Calculated properties

formula  symmetry  functional  result
CeEu2Si4  Immm  r2SCAN  interband contribution to ε<sub>2</sub> at 3 eV 13; interband contribution to ε<sub>2</sub> at 5 eV 9.1
Hf2Pd9Te  P4/mmm  r2SCAN  interband contribution to ε<sub>2</sub> at 3 eV 20; interband contribution to ε<sub>2</sub> at 5 eV 8.4
Y<sub>2</sub>NiGa  P2<sub>1</sub>/m  r2SCAN  interband contribution to ε<sub>2</sub> at 0.5 eV 56; interband contribution to ε<sub>2</sub> at 0.75 eV 55; interband contribution to ε<sub>2</sub> at 1 eV 41; interband contribution to ε<sub>2</sub> at 1.25 eV 29; interband contribution to ε<sub>2</sub> at 1.5 eV 20; interband contribution to ε<sub>2</sub> at 2 eV 14
NiPd2Pt2  I4/mmm  r2SCAN  interband contribution to ε<sub>2</sub> at 0.5 eV 127; interband contribution to ε<sub>2</sub> at 0.75 eV 75; interband contribution to ε<sub>2</sub> at 1 eV 43; interband contribution to ε<sub>2</sub> at 1.25 eV 36; interband contribution to ε<sub>2</sub> at 1.5 eV 27; interband contribution to ε<sub>2</sub> at 2 eV 19
Ta<sub>2</sub>WFe  P4/mmm  r2SCAN  interband contribution to ε<sub>2</sub> at 0.5 eV 53; interband contribution to ε<sub>2</sub> at 0.75 eV 42; interband contribution to ε<sub>2</sub> at 1 eV 38; interband contribution to ε<sub>2</sub> at 1.25 eV 29; interband contribution to ε<sub>2</sub> at 1.5 eV 23; interband contribution to ε<sub>2</sub> at 2 eV 27
TiTa<sub>4</sub>B<sub>6</sub>  Cmmm  r2SCAN  interband contribution to ε<sub>2</sub> at 3 eV 14; interband contribution to ε<sub>2</sub> at 5 eV 11
Sc<sub>4</sub>InS<sub>2</sub>  Cmcm  r2SCAN  interband contribution to ε<sub>2</sub> at 0.5 eV 51; interband contribution to ε<sub>2</sub> at 0.75 eV 33; interband contribution to ε<sub>2</sub> at 1 eV 23; interband contribution to ε<sub>2</sub> at 1.25 eV 16; interband contribution to ε<sub>2</sub> at 1.5 eV 15; interband contribution to ε<sub>2</sub> at 2 eV 15
Y<sub>2</sub>Co<sub>3</sub>Ru  P6<sub>3</sub>/mmc  r2SCAN  interband contribution to ε<sub>2</sub> at 0.5 eV 70; interband contribution to ε<sub>2</sub> at 0.75 eV 61; interband contribution to ε<sub>2</sub> at 1 eV 40; interband contribution to ε<sub>2</sub> at 1.25 eV 31; interband contribution to ε<sub>2</sub> at 1.5 eV 33; interband contribution to ε<sub>2</sub> at 2 eV 26
YScNi4  F-43m  r2SCAN  interband contribution to ε<sub>2</sub> at 0.5 eV 76; interband contribution to ε<sub>2</sub> at 0.75 eV 89; interband contribution to ε<sub>2</sub> at 1 eV 43; interband contribution to ε<sub>2</sub> at 1.25 eV 34; interband contribution to ε<sub>2</sub> at 1.5 eV 40; interband contribution to ε<sub>2</sub> at 2 eV 21
Sr2Ag6Al3  R-3c  r2SCAN  interband contribution to ε<sub>2</sub> at 0.5 eV 58; interband contribution to ε<sub>2</sub> at 0.75 eV 55; interband contribution to ε<sub>2</sub> at 1 eV 56; interband contribution to ε<sub>2</sub> at 1.25 eV 42; interband contribution to ε<sub>2</sub> at 1.5 eV 27; interband contribution to ε<sub>2</sub> at 2 eV 17
Sc<sub>2</sub>Pt<sub>2</sub>Ag  P4/mbm  r2SCAN  interband contribution to ε<sub>2</sub> at 3 eV 12; interband contribution to ε<sub>2</sub> at 5 eV 8.9
Ba<sub>3</sub>AlSn<sub>2</sub>O<sub>9</sub>  P-3m1  r2SCAN  interband contribution to ε<sub>2</sub> at 0.5 eV 4.7; interband contribution to ε<sub>2</sub> at 0.75 eV 1.8; interband contribution to ε<sub>2</sub> at 1 eV 0.66; interband contribution to ε<sub>2</sub> at 1.25 eV 1.3; interband contribution to ε<sub>2</sub> at 1.5 eV 0.96; interband contribution to ε<sub>2</sub> at 2 eV 0.11